Calculated properties

gas-phase reaction Ti(C5Me5)(NEt2)3 → Ti(C5Me5)(NEt2)2 + NEt2
functional: ωB97M-V//PBE0-D3(BJ)
remark: not checked against measurements
bond dissociation enthalpy at 298 K: 229.1 kJ/mol
Gibbs energy of reaction at 298 K and 1 bar: 153 kJ/mol
Gibbs energy of reaction at 500 K and 1 bar: 105 kJ/mol
Gibbs energy of reaction at 700 K and 1 bar: 58 kJ/mol

ZrSi (Cmcm), interstitial N
functional: GGA-PBEsol
remark: not checked against measurements
formation energy relative to that of N's most stable site (extreme Zr-rich limit, where a native defect costs no energy): 2.24 eV
formation energy relative to that of N's most stable site (extreme Si-rich limit, where a native defect costs no energy): 0.00 eV
formation energy relative to that of N's most stable site (chemical potentials midway between their two extremes): 0.30 eV

MoSi2 (I4/mmm), Zr on Mo's site
functional: RPBE
remark: not checked against measurements
formation energy relative to that of Zr's most stable site (extreme Mo-rich limit, where a native defect costs no energy): 2.53 eV
formation energy relative to that of Zr's most stable site (extreme Si-rich limit, where a native defect costs no energy): 0.00 eV
formation energy relative to that of Zr's most stable site (chemical potentials midway between their two extremes): 0.00 eV

regular Si-O bond near the interface of HfO2/SiO2 on Si0.75Ge0.25(001) strained to Si, 0.5 Å into the amorphous SiO2 from interface 1, the upper (001) face of Si0.75Ge0.25 against SiO2, total charge 0, reaction: Si-O + HF → Si-F + H-O
functional: r2SCAN + harmonic transition-state theory
remark: one path at one site in one model; only H's modes are counted, with one too many at the saddle; no tunnelling; not checked against measurements
kinetic isotope effect on the forward rate, hydrogen over deuterium (at 125 °C): 2.0
kinetic isotope effect on the forward rate, hydrogen over deuterium (at 400 °C): 1.5
kinetic isotope effect on the reverse rate, hydrogen over deuterium (at 125 °C): 2.3
kinetic isotope effect on the reverse rate, hydrogen over deuterium (at 400 °C): 1.6

PbS (Fm-3m), cleavage on the (110) plane, cut between atomic planes 2.11 Å apart, with Pb and S outermost on both sides
functional: PBEsol on rescaled r2SCAN geometries
remark: not checked against measurements; may depend on the slab's thickness
relaxed work of separation (both faces together, in the 1×1 cell): 0.923 J/m²

Si(100) (2×1) dimer surface, one OH and one H per dimer, OH on the same-side atom of successive dimers, reaction O-H* + SiMe3(NMe2) → O-SiMe3* + HNMe2 (first ligand exchange), surface cell area 1.18 nm²
functional: ωB97M-V//r2SCAN+rVV10 with a CCSD(T) cluster correction
remark: r2SCAN+rVV10 missed its lab check on barriers
activation barrier (from the adsorbed state): 0.52 eV
transition-state energy (relative to the separated reactants): -0.27 eV
reverse barrier (from the adsorbed products): 1.06 eV
overall barrier (largest rise from any state to a later one, desorption included): 0.52 eV

H$_{2}$O* + Cl* → HCl* + OH* step on the (111) surface of NiSi with mixed Ni/Si termination
functional: RPBE//rev-vdW-DF2
activation barrier from the separately adsorbed reactants: 0.48 eV

amorphous In-Ga-O with In:Ga = 1:2, O atom (bonded to 3 Ga; 2.60 Å from the defect) at an O vacancy (charge +2; the missing O was bonded to 1 In and 2 Ga; nearest metals Ga at 1.8 Å, Ga at 2.2 Å, In at 2.7 Å, Ga at 3.5 Å and Ga at 3.5 Å)
functional: r²SCAN
remark: such values missed their lab check; a learned potential made the glass; includes a lasting rearrangement of the glass
quadrupole coupling C_Q of ¹⁷O: 6.31 MHz
field-gradient asymmetry η: 0.66

Zn–Tl pair (neutral atoms, isolated), lowest-lying state found, measured from the free-atom dissociation limit
functional: scalar-relativistic CCSD(T)
remark: not checked against measurements
interaction energy (0.8 Å apart): 519.7 eV
interaction energy (0.9 Å apart): 323.4 eV
interaction energy (1 Å apart): 206.2 eV

surface step Al(CH₃)₂Cl* + RuCl₄* → Al(CH₃)₂Cl₂* + RuCl₃* on the aluminum-terminated (100) face of RuAl
functional: RPBE//rev-vdW-DF2
remark: this method puts whole depositions too far uphill; a bond is so stretched that an adsorbate may be little more than its pieces
reaction energy (each species adsorbed separately): -0.08 eV

monoclinic arsenic triselenide (As$_{2}$Se$_{3}$) (No. 12), Ti$_{i}$
functional: HSE
remark: a lower state may be missing; the guest may have taken a host atom's site; less sure for a partly filled d or f shell; a charge may not be stable; this method missed its lab check
transition level above valence band (+4/+3): 0.24 eV
transition level below conduction band (+4/+3): 0.78 eV

a 4-atom Cu cluster on Mo(110), with half a layer of O in threefold hollows (2×1), lowest form found, unreacted with the surface
functional: RPBE
remark: the same calculation in r2SCAN+rVV10 missed its lab check; a larger cell may hold a lower, longer shape; rests on an intact structure that is metastable against reacting with the surface
energy to split into adsorbed clusters of 2 and 2 atoms: 0.05 eV

adsorbate-free Ir(111), C atom (bonded to 3 H and C) of intact adsorbed EtCOOH, adsorbed at a surface density of 0.98 × 10¹⁴ per cm²
functional: PBEsol ΔSCF on r2SCAN+rVV10 geometries
remark: its lab check passed, but had no case like this; the hole is probably overscreened in this small cell
core-level C 1s binding energy (from the Fermi level, calibrated to one measured line): 285.18 eV

amorphous In-Ga-Zn-O (In:Ga:Zn = 2:1:1), O atom (bonded to 3 In at 2.05 to 2.13 Å), defect-free quenched configuration #6
functional: HSE06 on r2SCAN geometries
remark: such values missed their lab check; a learned potential made the glass
quadrupole coupling C_Q of ¹⁷O: 4.77 MHz

the reactant complex of the gas-phase reaction Si(CH3)3(OCH3) + Si(NH2)(OSiH3)3 → Si(CH3)3(NH2) + Si(OCH3)(OSiH3)3, singlet; second reactant: a molecular model of an amino group on oxide; surface modeled: silicon oxynitride
functional: r2SCAN-D4//ωB97X-D3(BJ)
remark: not checked against measurements
enthalpy at 298 K relative to the separated reactants: -29.2 kJ/mol

interstitial hydrogen in amorphous indium gallium zinc oxide (In:Ga:Zn = 1:2:1), simulation cell of 171 atoms, sample ID 5
functional: HSE06 (relaxed in HSE06)
remark: a learned potential made the glass; the activation energy is too high, to judge by measurements; the highest saddle's energy is only estimated
long-range migration barrier from the deepest site (charge +1): 1.16 eV